rev-vdW-DF2 run on atomic F on the Ni-terminated δ-Ni2Si(100) surface, axes b < a < c, 1.9 F atoms/nm², most stable site (remark: this method missed its lab check on pure metals; the clean slab may be magnetic) finished: E_ads(F) with μ_F = E(HF, g) − ½ E(H2, g), negative if exothermic = -0.85 eV